First-principles data

According to r²SCAN, V$_2$ZnC MAX phase has a volume-specific absorption cross-section σ$_{abs}$/V of a small sphere in H₂O (400–700 nm) of 13 μm²/μm³ and a volume-specific absorption cross-section σ$_{abs}$/V of a small sphere in H₂O (700–1350 nm) of 4.7 μm²/μm³.

At the r²SCAN level, orthorhombic Ni-Cu-Zn compound NiCuZn (Imm2, #44) shows a volume-specific absorption cross-section σ$_{abs}$/V of a small sphere in H₂O (400–700 nm) of 21 μm²/μm³ and a volume-specific absorption cross-section σ$_{abs}$/V of a small sphere in H₂O (700–1350 nm) of 4.3 μm²/μm³.

According to r²SCAN, orthorhombic Ti-Cr-Co compound TiCrCo (Imma, #74) has a volume-specific absorption cross-section σ$_{abs}$/V of a small sphere in H₂O (400–700 nm) of 9.7 μm²/μm³ and a volume-specific absorption cross-section σ$_{abs}$/V of a small sphere in H₂O (700–1350 nm) of 3.4 μm²/μm³.

At the r²SCAN level, rhombohedral Ba-Mg-Al compound Ba$_3$Mg$_2$Al$_7$ (R$\bar{3}$m, #166) shows a volume-specific absorption cross-section σ$_{abs}$/V of a small sphere in H₂O (400–700 nm) of 14 μm²/μm³ and a volume-specific absorption cross-section σ$_{abs}$/V of a small sphere in H₂O (700–1350 nm) of 4.4 μm²/μm³.

According to r²SCAN, orthorhombic Ta-Nb-Pd compound TaNb$_2$Pd (Cmmm, #65) has a volume-specific absorption cross-section σ$_{abs}$/V of a small sphere in H₂O (400–700 nm) of 13 μm²/μm³ and a volume-specific absorption cross-section σ$_{abs}$/V of a small sphere in H₂O (700–1350 nm) of 3.3 μm²/μm³.

According to r²SCAN, orthorhombic Ca-Pd-Au compound Ca$_8$Pd$_3$Au$_2$ (Cmmm, #65) has a volume-specific absorption cross-section σ$_{abs}$/V of a small sphere in H₂O (400–700 nm) of 48 μm²/μm³ and a volume-specific absorption cross-section σ$_{abs}$/V of a small sphere in H₂O (700–1350 nm) of 5.2 μm²/μm³.

At the r²SCAN level, NbRhIrIn (I-4m2) shows a volume-specific absorption cross-section σ$_{abs}$/V of a small sphere in H₂O (400–700 nm) of 7.6 μm²/μm³ and a volume-specific absorption cross-section σ$_{abs}$/V of a small sphere in H₂O (700–1350 nm) of 3.7 μm²/μm³.

According to r²SCAN, cubic Dy-Be compound DyBe$_{13}$ (Fm$\bar{3}$c, #226) has a volume-specific absorption cross-section σ$_{abs}$/V of a small sphere in H₂O (400–700 nm) of 15 μm²/μm³ and a volume-specific absorption cross-section σ$_{abs}$/V of a small sphere in H₂O (700–1350 nm) of 8.3 μm²/μm³.

At the r²SCAN level, tetragonal lanthanum gallium germanide LaGaGe$_2$ (P4/mmm, #123) shows a volume-specific absorption cross-section σ$_{abs}$/V of a small sphere in H₂O (400–700 nm) of 13 μm²/μm³ and a volume-specific absorption cross-section σ$_{abs}$/V of a small sphere in H₂O (700–1350 nm) of 2.3 μm²/μm³.

At the r²SCAN level, Ti6GaC4 (Cmcm) shows a volume-specific absorption cross-section σ$_{abs}$/V of a small sphere in H₂O (400–700 nm) of 12 μm²/μm³ and a volume-specific absorption cross-section σ$_{abs}$/V of a small sphere in H₂O (700–1350 nm) of 5.4 μm²/μm³.

At the r²SCAN level, tetragonal Ca-La-Zn compound CaLa$_3$Zn$_4$ (P4/mmm, #123) shows a volume-specific absorption cross-section σ$_{abs}$/V of a small sphere in H₂O (400–700 nm) of 23 μm²/μm³ and a volume-specific absorption cross-section σ$_{abs}$/V of a small sphere in H₂O (700–1350 nm) of 5.7 μm²/μm³.

According to r²SCAN, monoclinic Y$_6$AuP$_2$Se$_3$ (C2/m, #12) has a volume-specific absorption cross-section σ$_{abs}$/V of a small sphere in H₂O (400–700 nm) of 19 μm²/μm³ and a volume-specific absorption cross-section σ$_{abs}$/V of a small sphere in H₂O (700–1350 nm) of 14 μm²/μm³.